{"formula": "zincblende InP", "sg": "F-43m", "case": "substitutional silicon impurity at the indium site next to an interstitial hydrogen atom, charge +1, spin 1/2, about C3v symmetry, nucleus: H with 1 P at 1.58 Å and 1 Si at 1.75 Å, part of the defect, 1.58 Å from the atom with the most spin", "xc": "HSE06", "remark": "this charge is never the stable one", "¹H A-tensor principal component of least magnitude [MHz]": -31.4, "¹H hyperfine parameter A_2 (principal values ordered by magnitude) [MHz]": -112, "¹H principal hyperfine coupling constant (largest in magnitude) [MHz]": -112}
{"formula": "zincblende SiGe", "case": "substitutional tin impurity at the germanium site next to an interstitial hydrogen atom, an ordered alloy, charge 0, spin 1/2, about C3v symmetry, nucleus: H with 1 Si at 1.56 Å, part of the defect, 4.41 Å from the atom with the most spin", "xc": "HSE06", "remark": "this charge is never the stable one; sensitive to the k-mesh; rough, as it's sensitive to the k-mesh", "¹H A-tensor principal component of least magnitude [MHz]": 126, "¹H hyperfine parameter A_2 (principal values ordered by magnitude) [MHz]": 126, "¹H principal hyperfine coupling constant (largest in magnitude) [MHz]": 127}
{"formula": "bixbyite Y2O3", "case": "substitutional germanium impurity at the yttrium site next to an interstitial hydrogen atom, charge -1, spin 1/2, on the Y site with 6 O at a mean 2.28 Å, about C1 symmetry, nucleus: H with 1 O at 0.99 Å and 2 Y at 2.65 to 2.75 Å, part of the defect, 2.24 Å from the atom with the most spin", "xc": "HSE06", "remark": "this charge is never the stable one", "¹H A-tensor principal component of least magnitude [MHz]": -20.7, "¹H hyperfine parameter A_2 (principal values ordered by magnitude) [MHz]": -21.3, "¹H principal hyperfine coupling constant (largest in magnitude) [MHz]": 29.5}